Q: What does DFT (LDA) give for V(Ge)^{×} in SiGeO4 in Cmmm (under -2.25% of biaxial strain in the (001) plane ({001} on the underlying tetragonal axes), 24-atom cell) (remark: doubtful: the moment doesn't fit the electron count, so bands are partly filled on this k-mesh)?
A: The total spin moment m_s of the cell is 2.137 μ_B and the maximum local spin moment is 0.481 μ_B.

Task: estimate the DFT-PBEsol result for Hg(Ga) in AlGaAg2Se4 in I-4 (1 in 4).
Answer: computed widest gap in the density of states around E_F 0.542 eV and computed energy gap between occupied and unoccupied states 0.000 eV